Computed values

crystal; symmetry; theory; remark; E_f [eV per atom]
ordered Ag₂Te₀.₂₅Se₀.₇₅; #1; r²SCAN; -; -0.12
CsSbI₆; #166; PET-OMat-S (machine-learned potential); -; -0.63
Pb₃Si₄Ge; #6; HSE06; -; 0.33
TaNb2CN2; Amm2; r²SCAN; -; -1.01
Pt₂YCa; #123; HSE06; -; -1.15
ordered BaScAs₀.₅P₀.₅; #74; MS-PBEl; doubtful: it includes the strain energy of another functional's geometry; -0.98
NbW; #227; PBEsol; -; -0.07
LiVPd2; P4/mmm; PBEsol; -; -0.30
BSbO₄; #216; WC; -; -1.22
BeHgZn3S3Te2; Cm; r2SCAN+rVV10; -; -0.64
Al₂SiS; #122; mBEEF; -; -0.46
Zn₂AgY₃; #123; HSE06; -; -0.38
ordered Ba₀.₅Sr₀.₅PtGaSn₂; #38; AM05; -; -0.69
LaIrAu; P-6m2; BLYP; -; -0.72
ZnCdMgSe₂S; #5; optB88-vdW; doubtful: it includes the strain energy of another functional's geometry; -0.94
TiTaN2; Pmmn; r²SCAN; -; -1.55
HfGeTe; #129; MS-PBEl; -; -0.71
SbAl₃P₄; #156; HSE06; -; -0.36
ordered Ge₀.₅Si₃.₅C; #160; HSE06; -; 0.35
ordered AsSeBr₀.₇₅Cl₀.₂₅; #8; r2SCAN+rVV10; doubtful: it includes the strain energy of another functional's geometry; -0.40
GaTaZr; #129; TM; -; -0.46
SnNi₂Er₂; #71; SevenNet-l3i5 (machine-learned potential); not the ground state; -0.62
ordered Ba₁.₅Sr₀.₅ZnAsSb; #6; PBEsol; -; -0.88
Co₄ZrSc; #216; WC; -; -0.40
Ti₂WHfC₄; #160; r²SCAN; -; -0.80
Nb₃ZrC₃; #160; PBEsol; -; -0.63
Cs2SnCl4I2; I4/mmm; r2SCAN+D3(BJ)-ATM+SOC; -; -1.66
AuSeCl; #2; r2SCAN+D3(BJ); -; -0.27
Ca5As8; C2/m; r²SCAN; -; -1.00
Al₃Ag₂CuS₆; #5; LDA; doubtful: it includes the strain energy of another functional's geometry; -0.82
ordered Al₀.₅Ga₁.₅Se₃; #1; PBEsol+D3(BJ); -; -0.58
FeMn₅; #65; LDA; doubtful: it includes the strain energy of another functional's geometry; 0.00